First-principles data

alpha-magnesium dichloride, ultrathin sheet, layer number N = 1 by PBEsol+D3 -> direction-averaged hole mass m$_{h}$ (harmonic mean) 0.901 m0
WTiMo₂Se₈ [Imm2], neutral Se vacancy (site 3 of 4), supercell size: 24 atoms by GFN1-xTB (tight binding) -> average DOS within approximately ±0.4 eV of the Fermi level 0.495 states/eV per atom
Sc$_{4}$AgZn$_{2}$Al [R$\bar{3}$m], Sc$_{\mathrm{Al}}$[0], 32 atoms per supercell, pure elements as reference by r2SCAN -> formation energy 1.82 eV
Bi2SO6 [C2/c], (001) surface, 15.6 Å film by r2SCAN -> electron affinity χ 2.32 eV
ordered Ga$_{0.875}$Al$_{0.125}$Te$_{0.375}$Se$_{0.625}$ [P3m1], Br$_{\mathrm{Se}}$ (site 2 of 5), 1 out of 15 by DD-r2SCANH (remark: doubtful) -> theoretical widest DOS gap near the Fermi level E$_{F}$ 0.701 eV, net spin magnetic moment per cell 1 μ_B
InBiS, I substituting for S in a sheet, 1 in 12 by mBEEF (remark: doubtful: a missing or small moment may come from starting with too little spin, or none) -> work function Φ 3.77 eV
MnNi$_{2}$Zn [I4/mmm], (100) slab, film thickness 3.7 Å by r2SCAN -> average DOS within approximately ±0.2 eV of the Fermi level 0.472 states/eV per atom, DOS spin polarization near E$_{F}$ -23.01 %, largest on-site spin moment 4.051 μ_B
Ca$_{2}$RuNiGe$_{2}$ [P$\bar{4}$m2], Fe$_{\mathrm{Ru}}$, 1 out of 4 by r2SCAN -> average DOS within approximately ±0.4 eV of the Fermi level 0.581 states/eV per atom, DOS spin polarization near E$_{F}$ -0.16 %, net spin magnetic moment per cell 2.568 μ_B, largest on-site spin moment 2.655 μ_B